Simulation summary

## TaNa3Sb2O9 (P-3m1)
DFT (LDA) results
effective mass of electrons: 0.29 m_e

## Al4Ga2InPAs6 (Cm)
DFT-PBE results
effective mass of electrons: 0.07 m_e

## GaInSSe (R3m)
rev-vdW-DF2 results
effective mass of electrons: 0.11 m_e

## Al6P3Sb2As (Pm)
DFT-r2SCAN results
remark: doubtful
effective mass of electrons: 0.29 m_e

## AuBiO3 (Ama2)
DFT (LDA) results
effective mass of electrons: 1.12 m_e

## BiSbI6 (R3), sheet, 1 layer
PBE+D3 results
effective mass of electrons: 0.37 m_e

## ordered Sn0.25Si0.75O2 (P2)
DFT-PBEsol results
effective mass of electrons: 0.36 m_e

## Cd3SSeTe (Imm2)
DFT-PBE results
effective mass of electrons: 0.06 m_e

## Zn2Cd2Se3S (Fmm2)
GLLB-SC results
effective mass of electrons: 0.12 m_e

## AlGaSc2S6 (R3)
DFT-PBE results
effective mass of electrons: 0.71 m_e

## ZrSrO2 (R3m)
DFT-PBEsol results
remark: doubtful: the gap is so narrow that the bands may be inverted
effective mass of electrons: 1.10 m_e

## Al3Ga2InP6 (Cm)
DFT (LDA) results
effective mass of electrons: 0.24 m_e

## orthorhombic GeSe, 2D sheet, N = 3 layers
SCAN results
remark: doubtful
effective mass of electrons: 2.01 m_e

## Tl2O (R-3m)
rVV10 results
remark: doubtful
effective mass of electrons: 0.16 m_e

## ordered MgS0.75Te0.25 (Amm2)
DFT-PBE results
effective mass of electrons: 0.26 m_e

## SnZn2SiO6 (Cm)
DFT-PBE results
effective mass of electrons: 0.29 m_e

## Pb2Cs2Cl3IBr2 (Pmm2)
DFT-PBE results
effective mass of electrons: 0.26 m_e

## ScGaAl2O6 (R3)
DFT (LDA) results
effective mass of electrons: 0.49 m_e

## Al2Ga3AsSb4 (Imm2)
DFT (LDA) results
remark: doubtful: the gap is so narrow that the bands may be inverted
effective mass of electrons: 0.02 m_e

## Re2RbCsN4F4 (C2)
DFT-PBEsol results
remark: doubtful
effective mass of electrons: 0.48 m_e

## CuIrRb3CsC4 (P3m1)
DFT-PBEsol results
effective mass of electrons: 0.37 m_e

## Al2Ga2InSc3O12 (R3)
PW91 results
effective mass of electrons: 0.43 m_e

## Ga2ScN3 (Cm)
DFT-PBE results
effective mass of electrons: 0.21 m_e

## HfGeTi2O8 (I-4m2)
DFT-PBEsol results
remark: doubtful
effective mass of electrons: 0.87 m_e